Calculated properties

Crystal  Symmetry  Functional  Result
BaCoP₂Ru  I4̄m2, #119  r2SCAN  interband ε2 (3 eV) 9.3; interband ε2 (5 eV) 6.2
GaPdSm  Pnma, #62  r2SCAN  interband ε2 (3 eV) 9.5; interband ε2 (5 eV) 7.7
ScSn₂Zn₂  Cmcm, #63  r2SCAN  interband ε2 (0.5 eV) 87; interband ε2 (0.75 eV) 60; interband ε2 (1 eV) 50; interband ε2 (1.25 eV) 44; interband ε2 (1.5 eV) 38; interband ε2 (2 eV) 33
B₂CoFe₄Si  I4/mcm, #140  r2SCAN  interband ε2 (3 eV) 11; interband ε2 (5 eV) 7.6
MnS₂Sn  R3̄m, #166  r2SCAN  interband ε2 (3 eV) 7.1; interband ε2 (5 eV) 5.5
Al₂Au₈Cu₃  Cmmm, #65  r2SCAN  interband ε2 (0.5 eV) 104; interband ε2 (0.75 eV) 46; interband ε2 (1 eV) 33; interband ε2 (1.25 eV) 18; interband ε2 (1.5 eV) 9.7; interband ε2 (2 eV) 5.3
Ir₂La₂Sn  Immm, #71  r2SCAN  interband ε2 (3 eV) 17; interband ε2 (5 eV) 9.1
Ag₄CaLaMg₂  R3̄m, #166  r2SCAN  interband ε2 (0.5 eV) 134; interband ε2 (0.75 eV) 57; interband ε2 (1 eV) 26; interband ε2 (1.25 eV) 19; interband ε2 (1.5 eV) 17; interband ε2 (2 eV) 9.6
Ag₂AuPd  F4̄3m, #216  r2SCAN  interband ε2 (0.5 eV) 82; interband ε2 (0.75 eV) 16; interband ε2 (1 eV) 7.5; interband ε2 (1.25 eV) 8.0; interband ε2 (1.5 eV) 11; interband ε2 (2 eV) 9.9
CaHgSi  Cmcm  r2SCAN  interband ε2 (3 eV) 13; interband ε2 (5 eV) 5.9
Ca2ScRh5Ge2  P4/mbm  r2SCAN  interband ε2 (0.5 eV) 85; interband ε2 (0.75 eV) 43; interband ε2 (1 eV) 28; interband ε2 (1.25 eV) 21; interband ε2 (1.5 eV) 17; interband ε2 (2 eV) 14
InLa₇  Fm3̄m, #225  r2SCAN  interband ε2 (3 eV) 8.9; interband ε2 (5 eV) 5.6